Simulation summary

compound, symmetry, method, shear modulus [GPa], Young's modulus [GPa], Poisson ratio, density [g/cm³], hydrostatic bulk modulus [GPa], universal anisotropy index
Sr2Ni3CuAs4, P-4m2, r2SCAN, 48.6, 125, 0.28, 6.79, 95.9, 0.24
HfPdCu₄, #216, r2SCAN, 69.3, 184, 0.32, 11.2, 175, 0.01
TlPrP₂S₇, #14, r2SCAN+rVV10, 13.7, 35.5, 0.30, 3.90, 28.7, 0.52
Sc₄MgPdGa₂, #166, r2SCAN, 43.8, 112, 0.28, 4.84, 83.0, 0.52
BaFeN₂, #64, r2SCAN, 24.8, 68.2, 0.37, 5.81, 87.6, 3.3
Sc₈Cu₂Au, #12, r2SCAN, 33.0, 85.2, 0.29, 4.89, 67.9, 0.52
InGa₂Sn₄, #65, r2SCAN, 10.9, 30.4, 0.39, 6.81, 46.6, 1.8
Dy(NO₃)₃, #14, r2SCAN+rVV10, 15.8, 40.1, 0.27, 3.68, 26.0, 1.6